Simulation summary

According to SevenNet-0 (machine-learned potential), IrPdZnSn [I-4m2] has an elastic modulus C44 of 25.58 GPa, a νH of 0.458, a speed of sound (longitudinal, polycrystalline) of 3.730 km/s, a transverse sound velocity vt of the polycrystalline aggregate of 1.034 km/s and a Debye temperature ΘD from the average sound velocity of 139.4 K. At the MACE-MPA-0 (machine-learned potential) level, CsCuO [I4/mmm] shows an elastic modulus C44 of 5.14 GPa, a νH of 0.341, a speed of sound (longitudinal, polycrystalline) of 2.807 km/s, a transverse sound velocity vt of the polycrystalline aggregate of 1.379 km/s and a Debye temperature ΘD from the average sound velocity of 156.5 K.